First-principles data

crystal; space group; system; expt.; functional; remark; electron work function [eV]
Ag4Cu; P4/nmm; (101) surface, 11.3 Å film; -; r2SCAN; doubtful; 4.21
AuGeTe4; -; (100)-cut slab, slab thickness of about 10 Å, indexed in the ordered cell, Te atoms nearest the surface replaced with Se; -; rMS-RPBEl; -; 5.29
Sr6Sb3O2; -; (101)-cut slab, slab thickness of about 15 Å, indexed in the ordered cell, O atoms nearest the surface replaced with C; -; HSE06; -; 3.52
Al6NbTi5 (001) surface; Immm, No. 71; 5.9 Å thick; -; rev-vdW-DF2; -; 4.21
ZnIr3 (11-20) surface; P-6m2, No. 187; 6.8 Å thick; -; r2SCAN; -; 4.65
CuCoRu; -; (10-10)-cut slab, about 9 Å thick, with palladium in place of the outermost copper; -; r2SCAN; doubtful; 4.59
Nb6Ta (100) surface; I4/mmm, No. 139; 4.9 Å thick; -; r2SCAN; -; 3.66
Cu2P; Fm-3m; (111) surface, 12.5 Å film; -; TM; -; 4.69
Cr6W7 (10-11) surface; R-3m, No. 166; 12.4 Å thick; -; LDA; -; 4.29
Al4Ni5Zr (110) surface; P4/mmm, No. 123; 6.1 Å thick; -; PBEsol; -; 4.43
Rh6Ti2B (111) surface; Fm-3m, No. 225; 4.5 Å thick; -; r2SCAN+rVV10; -; 5.12
Au6HfMg5 (100) surface; C2/m, No. 12; 7.0 Å thick; -; r2SCAN; -; 4.04
NiRuGeSi (001) surface; P2_1, No. 4; 9.3 Å thick; -; r2SCAN; -; 4.47
Ni5Ru (010) surface; Pmmn, No. 59; 11.2 Å thick; -; r2SCAN; -; 4.53
InPt2Sc; -; (110)-cut slab, about 9 Å thick, with aluminum in place of the outermost indium; -; HSE06; -; 4.15
Al4Ni2Co (0001) surface; R-3m, No. 166; 12.9 Å thick; -; HISS; -; 4.46
Cu2AgMg (100) surface; I4/mmm, No. 139; 3.8 Å thick; -; LDA; -; 4.00
CuIr2Sc3 (110) surface; P4/mmm, No. 123; 8.9 Å thick; -; HSE06; -; 3.92
Ni3Al2; Fdd2; (100) surface, 6.3 Å film; -; HSE06; doubtful: the cells may differ in a second way, such as a distortion that only some of them made, so their differences needn't come from the stated change; 4.77
TiV6Mn2; C2/m; (100) surface, 17.6 Å film; -; HSE06; -; 3.92
Pb2AlZr5 (101) surface; I4/mcm, No. 140; 12.3 Å thick; -; LDA; -; 3.47
AlB2-type TaB2; P6/mmm; (10-11) surface, 8.3 Å film; TaB2 (P6/mmm): work function 4.06 eV (extrapolated to 0 K from linear high-temperature dependence); v2-sregTM; -; 4.42
SnTe3 (110) surface; P4/mmm, No. 123; 15.7 Å thick; -; r2SCAN; doubtful; 4.61
PtMg2Sr (001) surface; Cmcm, No. 63; 16.2 Å thick; -; r2SCAN+SOC; -; 3.22